## ordered Sn₀.₁₈₇₅Si₀.₈₁₂₅ [#8], Co-on-Si substitution (site 5 of 13), 1 of 26 replaced
DFT (r2SCAN) results
a-axis lattice constant: 26.11 Å
unit cell dimension b: 3.940 Å
lattice parameter c: 6.905 Å
mean distance between the dopant and its 4 nearest neighbours: 2.228 Å
per-atom volume change ΔV/V0: -1.820 %

## CsCl-type FeAl, W-on-Al substitution, 1 of 16 replaced
DFT (PBEsol) results
a-axis lattice constant: 2.850 Å
mean distance between the dopant and its 8 nearest neighbours: 2.477 Å
per-atom volume change ΔV/V0: 0.499 %

## Ir₈Rh [#139]
DFT (r2SCAN) results
a-axis lattice constant: 8.142 Å
lattice parameter c: 3.841 Å
crystal density: 21.40 g cm⁻³
⟨dNN⟩: 2.704 Å
smallest interatomic separation: 2.700 Å

## ZrAuCu, (100)-oriented film, ≈8-Å-thick layer
DFT (PBEsol) results
a-axis lattice constant: 3.408 Å
unit cell dimension b: 8.613 Å
⟨dNN⟩: 2.703 Å
height difference Δz between the highest and lowest atoms: 6.629 Å

## wurtz-stannite Ag₂CdSiS₄, Bi-on-S substitution (site 1 of 3), 1 of 16 replaced
DFT (r2SCAN) results
a-axis lattice constant: 7.621 Å
unit cell dimension b: 7.139 Å
lattice parameter c: 6.694 Å
average distance from the dopant site to its nearest neighbor: 2.619 Å
per-atom volume change ΔV/V0: 2.305 %

## CuSn₂S₄ [#141], Cd-on-Cu substitution, 1 of 4 replaced
DFT (PBEsol) results
a-axis lattice constant: 7.552 Å
lattice parameter c: 10.61 Å
mean distance between the dopant and its 4 nearest neighbours: 2.480 Å
per-atom volume change ΔV/V0: 3.789 %

## ZrTa₂N₄ [#63]
DFT (r2SCAN) results
a-axis lattice constant: 3.026 Å
unit cell dimension b: 10.08 Å
lattice parameter c: 10.27 Å

## WMoS₃Te [#160]
r2SCAN+D3(BJ) results
a-axis lattice constant: 3.252 Å
lattice parameter c: 38.38 Å